Computed values

| compound | symmetry | case | theory | remark | result |
|---|---|---|---|---|---|
| SnGa4O7 | Pmn21 | - | DFT (PBEsol) | - | theoretical widest gap near the Fermi level 2.572 eV; theoretical gap between filled and empty levels 2.572 eV |
| MgPSe3 | - | silicon atom occupying a phosphorus lattice site in a sheet, dopant: Si, 12.5% | DFT (PBEsol) | - | largest spin moment on one atom 0.060 μB |
| GdCd3 | P63/mmc | (0001) surface, 7.4 Å film | DFT (PBEsol) | - | work function 3.70 eV |
| Cr3C2 | Cmcm, orthorhombic | nitrogen atom occupying a carbon lattice site (6-fold site), 1 of 12 replaced | DFT (PBEsol) | - | substitution energy -1.09 eV |
| Bi2Sb2S2Te3Se | Cm | - | DFT-LDA | - | hole mass (harmonic mean over directions) 0.329 m_e |
| MoVS2Se2 | P-6m2 | - | DFT-LDA | - | density of states within about 0.4 eV of the Fermi level 0.472 states/eV per atom; spin polarisation near the Fermi level -11.50 %; largest spin moment on one atom 0.542 μB |
| In4Al2N5As | Cm, monoclinic | - | r2SCAN meta-GGA | - | volume 15.3 Å³/atom |
| Sn2Rh2Sr (100) | I4/mmm, tetragonal | 8.8-Å-thick slab | PBEsol+DMFT | - | largest lasting moment of a d shell in the paramagnet 0.070 μB; largest instantaneous moment of a d shell 1.139 μB; mass enhancement of the quasiparticles 1.086 |
| InCuAg4 (110) | P4/mmm, tetragonal | 8.4-Å-thick slab | r2SCAN meta-GGA | - | work function 4.28 eV |
| Zn3BeSeTe3 | Cm, monoclinic | - | HSE06 hybrid DFT | - | formation energy -0.62 eV/atom |
| NiPdBaO4 | Imma, orthorhombic | lanthanum atom occupying a barium lattice site, 1 of 4 replaced | r2SCAN meta-GGA | doubtful: the moment doesn't fit the electron count, so bands are partly filled on this k-mesh | net spin moment of the cell 8.556 μB; largest spin moment on one atom 1.639 μB |
| HgTl2Se2 | P21/c, monoclinic | - | DFT (PBEsol) | - | theoretical widest gap near the Fermi level 0.306 eV; theoretical gap between filled and empty levels 0.306 eV |